Simulation summary

| Formula | Case | Functional | Remark | Result |
|---|---|---|---|---|
| Langmuir–Hinshelwood step MoCl4* + BH2* → MoCl3* + BH2Cl* on Mo(111) | - | RPBE//rev-vdW-DF2 | this method puts whole depositions too far uphill | ΔE_rxn (species adsorbed separately) -1.22 eV |
| bare TiN(100) | reaction [C5H7O2]* + Ru(C6H6)(chd) → [C5H7O2]Ru(C6H6)* + chd (Ru(C6H6)(chd) = (benzene)(1,3-cyclohexadiene)ruthenium) at a full inhibitor layer of acetylacetone (enol) (bound by Hacac → C5H7O2* + ½ H2; 3.4 per nm²), less one molecule per cell,, 1.78 nm² cell | rev-vdW-DF2//r²SCAN+rVV10 | not checked against measurements | E(adsorbed products) − E(separated reactants) 1.07 eV |
| reaction (Cp)* → CHCHCHCHCH* on Rh(111) precovered with 9.9 O per nm² | cell cross-section 1.01 nm^2 | RPBE//rev-vdW-DF2 | not checked against measurements; the layer rearranges into a higher form than its reference, and a lower one may exist; the search may have missed a lower arrangement of the layer | ΔE_rxn (species adsorbed separately) 1.60 eV |
| hydroxylated α-cristobalite SiO2(101) with 4.9 single silanols per nm² | reaction O-Hf(NEtMe)3* + H2Se → O-Hf(NEtMe)2(SeH)* + HNEtMe (co-reactant's ligand exchange; following O-H* + Hf(NEtMe)4 → O-Hf(NEtMe)3* + HNEtMe; the grafted Hf is bonded to one O and one OH of the surface), periodic surface cell, 1.63 nm² | HSE06-D3(BJ)//r²SCAN+rVV10 | not checked against measurements; other bonds change too | net reaction energy including product desorption, from separated reactants to separated products -1.30 eV; energy of the adsorbed products relative to the separated reactants, before desorption -0.63 eV |
| H-covered Si(001)-2×1 | reaction H* + H* → H2(g) (recombinative desorption) at neighbouring atoms of two dimers in one row (Ge-H and Ge-H), periodic surface cell, 2.36 nm² | rev-vdW-DF2//r²SCAN+rVV10 | not checked against measurements | ΔE to the non-interacting products (reaction energy) 1.54 eV; pre-desorption reaction energy (to adsorbed products) 1.46 eV; desorption energy E_des (gaseous product) 0.08 eV |
| Ru(C2H5)Cl(CO)3* → RuCl(CO)3* + C2H5* on Ru(0001) | - | r²SCAN+rVV10//rev-vdW-DF2 | this method puts whole depositions too far uphill; a ligand is bound by another atom than usual | ΔE_rxn (species adsorbed separately) -0.84 eV |
| H-terminated Si(111) | reaction H(g) + H* → H2(g) (abstraction by a radical) at a surface Si atom, periodic surface cell, 1.15 nm² | RPBE//r²SCAN+rVV10 | not checked against measurements | net reaction energy including product desorption, from separated reactants to separated products -1.23 eV; energy of the adsorbed products relative to the separated reactants, before desorption -1.23 eV; desorption energy E_des (gaseous product) 0.00 eV |
| F–H bond scission in adsorbed HF on Ir(211) with a F precoverage of 14.6 × 10^14 cm⁻² | cell cross-section 1.09 nm^2 | rev-vdW-DF2 | not checked against measurements; an adsorbed state may be short-lived; the layer rearranges into a higher form than its reference, and a lower one may exist; the layer has a lower arrangement that the search missed | ΔE_rxn (species adsorbed separately) 1.05 eV |
| reaction Ni(acac)2* → Ni(CH3C(O)CC(CH3)O)(acac)* + H* on Al/Ni-terminated NiAl(110) | acac: acetylacetonate | optB88-vdW//rev-vdW-DF2 | this method puts whole depositions too far uphill | ΔE_rxn (species adsorbed separately) -0.75 eV |
| dissociation of adsorbed CH3CHCH2 into CH3CHCH* and H* on Si-terminated C54 TiSi2(111) | - | rev-vdW-DF2 | not checked against measurements | ΔE_rxn (species adsorbed separately) 0.00 eV |